Simulation summary

- MnNi4Ge, (100) thin film, ~11 Å thick, indexed on the ordered crystal's axes, outermost Ni replaced by Pd: r2SCAN density of states within about 0.2 eV of the Fermi level 0.567 states/eV per atom, spin polarisation near the Fermi level -28.94 %, largest spin moment on one atom 3.784 μB
- Y4PdZn2Al in R-3m, (10-10) surface, 7.2 Å film: HSE06 density of states within about 0.2 eV of the Fermi level 0.683 states/eV per atom
- orthorhombic La6Ag5Al in Cmmm, orthorhombic, (1 0 0) slab, film 7.9 angstroms in thickness: optPBE-vdW density of states within about 0.2 eV of the Fermi level 1.215 states/eV per atom
- hexagonal NbCuSe2 in P6_3mc, hexagonal: BEEF-vdW density of states within about 0.2 eV of the Fermi level 0.067 states/eV per atom